We ran r2SCAN + spin-orbit coupling on p-type carriers in Hg1 S1 Sn1 (P2_1/m) (remark: The undoped crystal's own electrons and holes change the coefficient by 10 μV/K or more up to 10²⁰ per cm³ at 300 K, up to 10²⁰ at 600 K and up to 10²⁰ at 900 K, and the second set's often at heavier doping and lower temperature too. Those values hang on the overlap, and on giving electrons and holes the same relaxation time. r2SCAN can close a real gap. HSE06 gives these bands no gap) and found that its S (600 K, doping 1e+18 cm⁻³) is 49 μV K⁻¹, its S (600 K, doping 1e+19 cm⁻³) is 53 μV K⁻¹, its S (600 K, doping 1e+20 cm⁻³) is 78 μV K⁻¹ and its S (600 K, doping 1e+21 cm⁻³) is 37 μV K⁻¹.
When Mn1 Ru1 Se2 (P-4m2) (T/K = 600) is calculated with r2SCAN+rVV10, the frequency ω at which the normalized cumulative κL reaches 50% is 45 cm⁻¹ and the frequency ω at which the normalized cumulative κL reaches 90% is 94 cm⁻¹.
We ran r2SCAN+rVV10 on K1 Mn1 Sb1 (P4/nmm) (T/K = 300) and found that its lattice thermal conductivity κL in the a direction is 4.5 W m-1 K-1, its lattice contribution to the b-axis thermal conductivity is 4.5 W m-1 K-1 and its lattice part of the thermal conductivity along c is 1.6 W m-1 K-1.
We ran r²SCAN on Cr1 O1 Te2 Y1 (C2/m) and found that its highest lattice vibrational frequency is 472 cm⁻¹, its average phonon frequency is 188 cm⁻¹, its Debye temperature from the mean phonon frequency is 360 K, its largest phonon band gap is 85 cm⁻¹, its zero-point energy is 34.9 meV/atom and its specific isochoric heat capacity cv at T = 298 K is 0.277 J/g·K.
When Ge1 P2 Zn1 (P-4m2) is calculated with r²SCAN, the max. thickness-shear k² is 0.3 %, the maximum clamped-film piezoelectric constant e31,f is 0.15 C m⁻² and the maximum thin-film energy harvesting figure of merit is 0.2 GPa.
When Mg2IrAg2 (I4/mmm) is calculated with r²SCAN, the plasma frequency along the a axis is 6.0 eV and the Drude plasma energy ħω_p in the c direction is 6.5 eV.
When electrons in Sr3Y2O6 (I4/mmm) is calculated with r2SCAN + spin-orbit coupling, the S (600 K, doping 1e+18 cm⁻³) is -471 μV K⁻¹, the S (600 K, doping 1e+19 cm⁻³) is -277 μV K⁻¹ and the S (600 K, doping 1e+20 cm⁻³) is -111 μV K⁻¹.
When O2 Rb1 Tl1 (R-3m) (T/K = 300) is calculated with r²SCAN, the median free path ℓ of the phonons that carry heat is 10 nm, the median phonon group velocity (heat-carrying modes) is 2.0 km s⁻¹ and the median heat-carrier lifetime is 5.2 ps.
We ran r2SCAN+U on Bi1 La2 Ni1 O6 (P2_1/c) and found that its average phonon frequency is 253 cm⁻¹, its Debye temperature from the mean phonon frequency is 485 K, its largest phonon band gap is 0 cm⁻¹, its zero-point energy is 47.0 meV/atom and its specific isochoric heat capacity cv at T = 298 K is 0.337 J/g·K.
When Ca1 Ge1 Mn1 (P4/nmm) is calculated with r²SCAN, the sum of the 0 K compliance matrix elements S11 and S12 is 9.56 1/TPa, the elastic compliance S13 at 0 K is -3.82 1/TPa and the elastic compliance S33 at 0 K is 14.2 1/TPa.
When Ca4 Cl6 O1 (P6_3mc) is calculated with r²SCAN, the max. thickness-shear k² is 0.3 %, the maximum clamped-film piezoelectric constant e31,f is 0.10 C m⁻² and the maximum thin-film energy harvesting figure of merit is 0.12 GPa.
When p-type carriers in Li2 O2 Pd1 (Immm) is calculated with r2SCAN + spin-orbit coupling, the S (900 K, doping 1e+18 cm⁻³) is 860 μV K⁻¹, the S (900 K, doping 1e+19 cm⁻³) is 668 μV K⁻¹, the S (900 K, doping 1e+20 cm⁻³) is 470 μV K⁻¹ and the S (900 K, doping 1e+21 cm⁻³) is 274 μV K⁻¹.
We ran r²SCAN on Cu1 Pr1 Se2 (P2_1/c) and found that its ε_inf is 9.83, its vibrational part of the static dielectric constant is 9.70, its RI is 3.13, its n_max − n_min is 0.196, its R (below Eg) is 0.267 and its electronic polarizability volume is 16.3 Å³ per formula unit.
When Ca4 F2 O3 (C2/m) (T/K = 600) is calculated with r²SCAN, the lattice contribution to the thermal conductivity along a within one grain of size 100 nm is 2.7 W m-1 K-1, the intragrain lattice thermal conductivity along b for a grain size of 100 nm is 4.4 W m-1 K-1 and the c-axis lattice thermal conductivity of a single 100 nm grain is 2.8 W m-1 K-1.
We ran r²SCAN on Bi2MgTiO6 (R3) and found that its Frohlich constant for electrons is 2.53, its binding energy of the electron polaron is 160 meV, its conduction-band polaron mass is 2.0 m0, its valence-band Fröhlich constant is 4.24, its binding energy E_pol of a hole polaron is 275 meV and its average longitudinal optical (LO) phonon energy is 61 meV.
We ran r²SCAN on Al2 Ba1 Mg2 N4 (Cm) and found that its specific isochoric heat capacity cv at T = 298 K is 0.548 J/g·K.